Calculations on HgCdTeS (I2₁2₁2₁) with MPB, on r2SCAN+rVV10 with the gap of HSE06 yield a smallest distance between the centers of two waveguides for 1550 nm light of 1180 nm.
With MPB, on r2SCAN with the gap of HSE06, we obtain for Ba₂Cu₂S₃ (C2/m) a smallest distance between the centers of two waveguides for 1550 nm light of 1677 nm.
Calculations on Mg₃ZnO₄ (Pm3̄m) (gap: HSE06, wavelength: 1550, height: 310) with MPB, on r2SCAN with the gap of HSE06 yield a smallest distance between the centers of two waveguides for 1550 nm light of 3420 nm.
Calculations on CaMg2Sb2 (P-3m1) with MPB, on r2SCAN with the gap of HSE06 yield a smallest distance between the centers of two waveguides for 1550 nm light of 1167 nm.
With MPB, on r2SCAN with the gap of HSE06, we obtain for AgCuCdSiSe₄ (I4̄) a smallest distance between the centers of two waveguides for 1550 nm light of 1434 nm.
Calculations on Cd₄ZnTe₅ (I4̄) with MPB, on r2SCAN with the gap of HSE06 yield a smallest distance between the centers of two waveguides for 1550 nm light of 1411 nm.
With MPB, on r2SCAN+rVV10 with the gap of HSE06, we obtain for GeAsSe (Pnna) a smallest distance between the centers of two waveguides for 1550 nm light of 1190 nm.
With MPB, on r2SCAN with the gap of HSE06, we obtain for Ga₃SiCN₃ (Pm) a smallest distance between the centers of two waveguides for 1550 nm light of 1891 nm.